Computed values

Calculations on the gas-phase reaction Rh(Me-amd)3 + NH3 → Rh(NH2)(Me-amd)2 + HMe-amd (Me-amd: N,N'-dimethylacetamidinato) with transition-state theory on ωB97M-V//PBE0-D3(BJ) (remark: not checked against measurements; the saddle lies below the separated products; the reactants first form a complex; the barrier from the reactants' complex may be much higher) yield a decadic logarithm of the rate per molecule (s⁻¹) at T = 300 °C with 100 Pa of the co-reactant of -2.1 and a decadic logarithm of the rate per molecule (s⁻¹) at T = 400 °C with 100 Pa of the co-reactant of -0.3. Calculations on the gas-phase reaction AlMeCl2 + HF → AlFCl2 + CH4 with transition-state theory on ωB97M-V//PBE0-D3(BJ) (remark: not checked against measurements; the reactants first form a complex; the barrier from the reactants' complex may be much higher) yield a decadic logarithm of the rate per molecule (s⁻¹) at T = 200 °C with 100 Pa of the co-reactant of 4.0, a decadic logarithm of the rate per molecule (s⁻¹) at T = 300 °C with 100 Pa of the co-reactant of 3.7 and a decadic logarithm of the rate per molecule (s⁻¹) at T = 400 °C with 100 Pa of the co-reactant of 3.5.